First-principles data

When Cs₂Rb₂ZnBi₂ [R3̄m] is calculated with r2SCAN shifted to the HSE06 gap+SOC, the ordinary refractive index at 589 nm is 2.57 and the n (E ∥ c, λ = 589 nm) is 3.44.

We ran DFT (r2SCAN) on Ti₆P₂O [C2/m] and found that its ħω_p (intraband, unscreened) is 2.77 eV, its lowest bare plasma energy over all polarisations is 1.98 eV, its lowest bulk plasmon energy is 19.51 eV, its absorptance averaged over the solar spectrum in the opaque limit is 43 %, its daylight transmission at 10 nm thickness is 20 % and its width of the energy range where the principal components of Re ε differ in sign is 0.00 eV.

We ran DFT (r2SCAN) on Sc₂AsTe [R3̄m] and found that its imaginary dielectric function ε2 (interband only) at 0.5 eV is 5.3, its imaginary dielectric function ε2 (interband only) at 0.75 eV is 2.2, its imaginary dielectric function ε2 (interband only) at 1 eV is 1.8, its imaginary dielectric function ε2 (interband only) at 1.25 eV is 6.7, its imaginary dielectric function ε2 (interband only) at 1.5 eV is 9.4 and its imaginary dielectric function ε2 (interband only) at 2 eV is 7.7.

We ran r2SCAN+U on Mg₂Mn₃O₈ [C2/m] and found that its second-order elastic constant C11 is 268 GPa, its second-order elastic constant C12 is 79.1 GPa, its second-order elastic constant C13 is 117 GPa, its second-order elastic constant C22 is 318 GPa, its second-order elastic constant C23 is 93.2 GPa and its second-order elastic constant C33 is 247 GPa.

We ran DFT (r2SCAN) on Ca₆Au₅Sb [Immm] and found that its width of the energy range where the principal components of Re ε differ in sign is 0.00 eV and its average interband dielectric loss factor ε″ over the 800–2500 nm band is 26.

When skutterudite Co₂Ge₃S₃ is calculated with DFT (r2SCAN), the electron DOS effective mass is 5.0 mₑ, the effective conduction band density of states (300 K) is 2.8e+20 per cm³, the energy of the next conduction band above the lowest one is 0.02 eV, the valence-band hole effective mass is 0.30 mₑ, the DOS effective mass m*_DOS (holes) is 0.28 mₑ and the effective DOS Nv (T = 300 K) is 3.8e+18 per cm³.

We ran DFT (r2SCAN) on Sr₂Ru₇B₈ [P4₂/m] and found that its imaginary dielectric function ε2 (interband only) at 0.5 eV is 35, its imaginary dielectric function ε2 (interband only) at 0.75 eV is 18, its imaginary dielectric function ε2 (interband only) at 1 eV is 16, its imaginary dielectric function ε2 (interband only) at 1.25 eV is 17, its imaginary dielectric function ε2 (interband only) at 1.5 eV is 16 and its imaginary dielectric function ε2 (interband only) at 2 eV is 20.

We ran r2SCAN+SOC on Nb₃CoN [Cmcm] and found that its orbital moment of Co for a-axis magnetisation is 0.068 μB and its orbital moment μL of Co for b-axis magnetisation is 0.066 μB.

We ran DFT (r2SCAN) on HfNb₂Be₉ [R3̄m] and found that its principal component of the electric field gradient at the hafnium site is -8.93 ×10²¹ V/m², its electric field gradient asymmetry η at the hafnium nucleus is 0.00, its unsigned quadrupole coupling constant (QCC) of Hf is 727 MHz, its highest-frequency Hf NQR line is 156 MHz, its principal component of the electric field gradient at the niobium site is 4.29 ×10²¹ V/m² and its electric field gradient asymmetry η at the niobium nucleus is 0.00.

We ran DFT (r2SCAN) on Ni3AuN [Pm-3m] and found that its formation energy is -0.04 eV per atom.

We ran r2SCAN+U+rVV10 on PbMnO₃ [P2/c] and found that its magnitude of ms(Mn) with SOC is 2.80 μB and its net spin magnetisation including spin-orbit coupling is 3.00 μB per formula unit.

We ran DFT (r2SCAN) on YRhInAl₄ [P4/mmm] and found that its R(450 nm) is 48 %, its R(550 nm) is 51 %, its R(633 nm) is 48 % and its R(650 nm) is 49 %.

We ran DFT (r2SCAN) on Sr₂Rh₄IrSn₃ [P4̄m2] and found that its principal component of the electric field gradient at the strontium site is -1.35 ×10²¹ V/m², its electric field gradient asymmetry η at the strontium nucleus is 0.41, its unsigned quadrupole coupling constant (QCC) of Sr is 9.97 MHz and its highest-frequency Sr NQR line is 1.64 MHz.

We ran DFT (r2SCAN) on La₇Ru₄C₉ [C2/m] and found that its shortest C–C bond length is 1.32 angstrom, its nearest-neighbour Ru–C distance is 1.91 angstrom and its nearest-neighbour La–C distance is 2.64 angstrom.

When ZnTi2Sn2O7 [C2/c] is calculated with r2SCAN+rVV10, the formation energy is -2.30 eV per atom.

We ran DFT (r2SCAN) on ScHf2NbN4 [P2/m] and found that its nearest-neighbour Hf–N distance is 2.21 angstrom, its nearest-neighbour Sc–N distance is 2.24 angstrom and its nearest-neighbour Nb–N distance is 2.27 angstrom.